Simulation summary

[r²SCAN] SnPb5O8 [P2/m]: hole effective mass (harmonic mean over directions) = 0.527 m_e, median photon energy of the optical transitions = 5.983 eV, energy of mixing ΔE_mix (reference states: Pb3O4 and Sn3O4, both in space group Pbam) = -110.5 meV/atom
[HSE03] triclinic B5P2AsSb2 [P1]: hole effective mass (harmonic mean over directions) = 0.321 m_e, Voigt–Reuss–Hill shear modulus = 128.7 GPa, aggregate Young's modulus Y (VRH) = 294.7 GPa, νH = 0.144, calculated Vickers hardness (empirical relation) = 19.44 GPa, vL (polycrystal) = 7.821 km/s
[r²SCAN] LaAlSiO5 [C2/c] (remark: doubtful): hole effective mass (harmonic mean over directions) = 3.135 m_e
[r2SCAN+SOC] Na2ThAg2Se4 [C2/m]: hole effective mass (harmonic mean over directions) = 0.600 m_e
[MGGAC] Rb2AuCuTe2 [C2/m]: hole effective mass (harmonic mean over directions) = 0.503 m_e
[LDA] monoclinic Al6AsSb5 [C2]: hole effective mass (harmonic mean over directions) = 0.195 m_e
[PBEsol+D3(BJ)] monoclinic Zn2Ge2P3As [C2]: hole effective mass (harmonic mean over directions) = 0.169 m_e
[PBEsol] orthorhombic Pb3O4 [Pbam]: hole effective mass (harmonic mean over directions) = 0.414 m_e, median photon energy of the optical transitions = 5.030 eV